Calculated properties

CCSD(T)//ωB97X-D3(BJ) gives the gas-phase dissociative electron attachment e⁻ + BMe2I → BMe2⁻ + I (remark: not checked against measurements) a thermochemical threshold energy at 0 K of 3.49 eV.

ωB97M-V//ωB97X-D3(BJ) gives dissociative electron ionisation of an isolated GeH2I2 molecule into GeH2I⁺, atomic iodine and 2 outgoing electrons (remark: not checked against measurements) a thermochemical threshold energy at 0 K of 10.30 eV.

r2SCAN-D4//ωB97X-D3(BJ) predicts that the gas-phase dissociative ionization e⁻ + SiEt2Cl2 → SiEt2Cl + Cl⁺ + 2 e⁻ (remark: not checked against measurements) has a thermochemical threshold energy at 0 K of 17.87 eV.

r2SCAN-D4//ωB97X-D3(BJ) gives the gas-phase dissociative electron attachment e⁻ + GeCl2(CO) → GeCl(CO) + Cl⁻ (remark: not checked against measurements) a thermochemical threshold energy at 0 K of -0.06 eV.

CCSD(T)//ωB97X-D3(BJ) gives H⁻ production by DEA to gas-phase CHBr with CBr as the neutral fragment (remark: not checked against measurements; a ground state's spin is unsure; spin-contaminated) a thermochemical threshold energy at 0 K of 2.65 eV.

PBE0-D3(BJ)//ωB97X-D3(BJ) predicts that e + Co(NO) → Co+ + NO- + e (ion-pair production, gas phase) (remark: not checked against measurements; a ground state's spin is unsure; lacks the spin-orbit correction) has a thermochemical threshold energy at 0 K of 8.78 eV.

PBE0-D3(BJ)//ωB97X-D3(BJ) predicts that the gas-phase ion-pair formation e⁻ + RuMe(CO) → RuMe⁻ + CO⁺ + e⁻ (remark: not checked against measurements) has a thermochemical threshold energy at 0 K of 15.50 eV.

PBE0-D3(BJ)//ωB97X-D3(BJ) predicts that the gas-phase dissociative ionization e⁻ + GeMe2Et → GeMeEt⁺ + CH3 + 2 e⁻ (remark: not checked against measurements) has a thermochemical threshold energy at 0 K of 9.70 eV.

ωB97M-V//ωB97X-D3(BJ) predicts that the gas-phase dissociative electron attachment e⁻ + GeCl2(NMe2) → GeCl2 + NMe2⁻ (remark: not checked against measurements) has a thermochemical threshold energy at 0 K of 0.68 eV.

B2GP-PLYP-D3(BJ)//ωB97X-D3(BJ) gives Cl⁻ production by DEA to gas-phase PtCl2 with PtCl as the neutral fragment (remark: not checked against measurements) a thermochemical threshold energy at 0 K of -0.02 eV.

PBE0-D3(BJ)//ωB97X-D3(BJ) gives the gas-phase ion-pair formation e⁻ + Si(tBu)Cl3 → Si(tBu)Cl2⁺ + Cl⁻ + e⁻ (remark: not checked against measurements) a thermochemical threshold energy at 0 K of 8.22 eV.

B2GP-PLYP-D3(BJ)//ωB97X-D3(BJ) gives the gas-phase ion-pair process e⁻ + As(OH)3 → As(OH)2⁺ + OH⁻ + e⁻ (remark: not checked against measurements) a thermochemical threshold energy at 0 K of 9.60 eV.

PBE0-D3(BJ)//ωB97X-D3(BJ) gives the gas-phase dissociative ionization e⁻ + MoCpH2 → MoCpH + H⁺ + 2 e⁻ (remark: not checked against measurements; a ground state's spin is unsure) a thermochemical threshold energy at 0 K of 16.35 eV.

ωB97M-V//ωB97X-D3(BJ) gives the gas-phase dissociative ionization e⁻ + Hf(NEt2)4 → Hf(NEt2)3 + NEt2⁺ (rearranged) + 2 e⁻ (remark: not checked against measurements) a thermochemical threshold energy at 0 K of 9.27 eV.

CCSD(T)//ωB97X-D3(BJ) gives the gas-phase DI process [CuH]2 + e⁻ → CuH + CuH⁺ + 2 e⁻ (remark: not checked against measurements) a thermochemical threshold energy at 0 K of 10.86 eV.

CCSD(T)//ωB97X-D3(BJ) predicts that the appearance of Cl⁺ from gaseous WH2Cl2 under electron impact (co-products: WH2Cl + 2 e⁻) (remark: not checked against measurements) has a thermochemical threshold energy at 0 K of 17.31 eV.